Q: What does one-shot HSE06 on r²SCAN+rVV10 orbitals and geometries give for a free-standing (100) film of 6 cation layers cut from polar orthorhombic (Pca21) HfO2 (polar axis c, at -1.5% biaxial strain, bare) (remark: this method missed its lab check; the k-mesh can miss a band edge)?
A: The ionization energy from the bulk VBM averaged over both surfaces is 8.90 eV.

Task: estimate the r²SCAN+rVV10 result for a free-standing (001) slab of monoclinic (P21/c) Hf0.5Zr0.5O2 with 2 cation layers (layer-by-layer Hf/Zr alternation, 2 O per surface exchanged for F (2 F per O) in a 27 Å² cell) (remark: not checked against measurements; the k-mesh can miss a band edge).
Answer: E_vac − E_VBM at the surface with the higher E_vac 10.00 eV, E_vac − E_VBM at the surface with the lower E_vac 9.90 eV, E_EA on the high-vacuum-level side of the film 4.81 eV, lower-vacuum-level-side electron affinity 4.71 eV and computed VBM–CBM gap (counting any surface states) 5.19 eV

Task: estimate the one-shot HSE06 on r²SCAN+rVV10 orbitals and geometries result for a freestanding anatase-phase (I41/amd) TiO2 nanosheet with (110) faces and 6 cation layers (bare surfaces) (remark: this method missed its lab check; the k-mesh can miss a band edge).
Answer: ionization energy from the bulk VBM averaged over both surfaces 7.87 eV

Q: What does r²SCAN+rVV10 give for a free-standing (011) slab of monoclinic (P21/c) ZrO2 with 12 cation layers (bare surfaces) (remark: not checked against measurements; the k-mesh can miss a band edge)?
A: The average ionization potential of the two surfaces is 6.30 eV, the χ (mean of both faces) is 2.12 eV and the computed VBM–CBM gap (counting any surface states) is 4.18 eV.